Computed values

We ran r²SCAN+rVV10 on C₄H₈O₂ in P1̄ and found that its average electron effective mass is 8.80 m_e.
When AgFeGe2O6 in C2/c is calculated with r²SCAN+U, the average electron effective mass is 28.00 m_e.
We ran r²SCAN on Ag2 Ge1 Mn1 S4 in Pna2₁ and found that its average electron effective mass is 0.31 m_e.
We ran r²SCAN+rVV10 on Br2 Er1 S2 Sm1 in Pmm2 and found that its average electron effective mass is 0.89 m_e.
We ran r²SCAN+rVV10 on K1 Pa1 S1 Se2 in P4/mmm and found that its average electron effective mass is 4.70 m_e.
When Ac2 Rb3 S6 U1 in C2/m is calculated with r²SCAN+rVV10, the average electron effective mass is 0.53 m_e.
We ran r²SCAN+rVV10 on Br7 K1 in Cmcm and found that its average electron effective mass is 7.50 m_e.
When EuYbH2I2 in P4mm is calculated with r²SCAN+rVV10, the average electron effective mass is 0.39 m_e.
When Nb1 O6 Ta1 Zn1 in P3̄1c is calculated with r²SCAN, the average electron effective mass is 1.20 m_e.
When SrZn2Sb2 in P-3m1 is calculated with HSE06 + SOC, the average electron effective mass is 0.13 m_e.
When Al1 La3 Mg1 Te7 in P6₃ is calculated with r²SCAN+rVV10, the average electron effective mass is 1.30 m_e.
We ran r²SCAN+rVV10 on C₄H₁₆I₄N₂O₂Sn in P2₁/c and found that its average electron effective mass is 0.30 m_e.
When Al1 Sb3 Sr3 in Cmce is calculated with r²SCAN+rVV10, the average electron effective mass is 0.50 m_e.
When C₁₄H₁₈Cl₄ in P2₁/c is calculated with r²SCAN+rVV10, the average electron effective mass is 3.60 m_e.
When B3 H12 N2 Rb1 in P2₁/c is calculated with r²SCAN, the average electron effective mass is 2.00 m_e.
When Cs4 F10 Ni3 in Cmce is calculated with r²SCAN+U, the average electron effective mass is 24.00 m_e.